DFT results

Y₂Sc₂GaN₅ (No. 160), P-on-N substitution (next to 3 Ga and 3 Y), 1-in-15 replacement; HSE06; theoretical widest gap near the Fermi level: 1.232 eV; theoretical gap between filled and empty levels: 1.232 eV
Cs₂IrClBr₅ (No. 107); HSE06 (remark: doubtful: it includes the strain energy of another functional's geometry); formation energy: -1.20 eV/atom
Ca₂Ir₂RuAu (No. 12); HSE06; density of states within about 0.4 eV of the Fermi level: 0.559 states/eV per atom
hexagonal Be₃N₂, (101̄0)-oriented surface, 9.8-Å-thick slab; HSE06; ionization potential: 5.73 eV
RhSn₂ (No. 225), (110)-oriented surface, 11.2-Å-thick slab; r²SCAN+SOC; work function: 4.55 eV
NiAs-type MgTe (No. 194), Ta-on-Mg substitution, 1-in-36 replacement; N12 (remark: doubtful: it includes the strain energy of another functional's geometry); substitution energy: 3.09 eV
Mg₄CdZn₃O₈ (No. 156), neutral Cu interstitial defect, 48-atom cell, chemical potentials of the pure elements; r²SCAN; formation energy: 2.59 eV
Fr2ThI6 (P-3m1); GGA-PBEsol; formation energy: -1.59 eV/atom
MgY2GeO6 (R-3), neutral Ge vacancy, 40-atom cell; SOGGA; net spin moment of the cell: 4 μB; largest spin moment on one atom: 0.375 μB
Pt6ZnSb (Fm-3m); GGA-PBEsol; density of states within about 0.4 eV of the Fermi level: 0.548 states/eV per atom
Ba2NF (R-3m), (10-10) surface, 10.2 Å film; r²SCAN+D3(BJ); surface energy: 0.92 J/m2
CsCl-type UAs, Pb-on-As substitution, 1-in-16 replacement; r²SCAN (remark: doubtful: it includes the strain energy of another functional's geometry); substitution energy: 2.75 eV
BaMgAu (No. 187), La-on-Ba substitution, 1-in-8 replacement; HSE06 (remark: doubtful: it includes the strain energy of another functional's geometry); substitution energy: 0.05 eV
IrNi₅ (No. 12), (110)-oriented surface, 12.8-Å-thick slab; r²SCAN; density of states within about 0.2 eV of the Fermi level: 1.069 states/eV per atom; spin polarisation near the Fermi level: -64.99 %; largest spin moment on one atom: 0.963 μB
FePt₄Zn (No. 123), (101)-oriented surface, 10.6-Å-thick slab; HSE06 (remark: doubtful: the cells may be in different spin or electronic states, so their differences needn't come from the stated change); magnetic moment: 0.72 μB/atom
CaTi₂O₄ (No. 63), Fe-on-Ca substitution, 1-in-6 replacement; GGA-PBEsol; density of states within about 0.4 eV of the Fermi level: 0.467 states/eV per atom; spin polarisation near the Fermi level: -15.15 %; net spin moment of the cell: 3.121 μB; largest spin moment on one atom: 3.123 μB
Co (No. 225), substitutional Si impurity, 1-in-27 replacement; GGA-PBEsol; density of states within about 0.4 eV of the Fermi level: 1.135 states/eV per atom; spin polarisation near the Fermi level: -56.65 %; largest spin moment on one atom: 1.661 μB
Zr₃Ir₂NiZn₂Ga (No. 8), neutral Ga-on-Ir antisite, 27-atom cell, chemical potentials of the pure elements; r²SCAN; formation energy: 0.79 eV
ZrTaAlC (No. 186); SevenNet-l3i5 (machine-learned potential); elastic constant C44: 76.97 GPa; Poisson's ratio (Hill average): 0.291
ZrO2 (P42/nmc), Ba substituting for Zr, 1 in 16; r²SCAN; substitution energy: 6.94 eV
Li₅NBr₂ (No. 71), neutral native Br interstitial, 40-atom cell, chemical potentials of the pure elements; GGA-PBEsol; formation energy: 0.35 eV
CaYTeSe (No. 160), (112̄0)-oriented surface, 4.2-Å-thick slab; r²SCAN; work function: 2.66 eV
La5Ta2O12 (C2/m); HSE06; theoretical band gap: 0.00 eV
TiV₂Nb₂Cr₂ (No. 12); r²SCAN; density of states within about 0.4 eV of the Fermi level: 1.083 states/eV per atom; energy of mixing from Ti3Nb2Cr2 and V3Nb2Cr2 in the C2/m structure: -10.93 meV/atom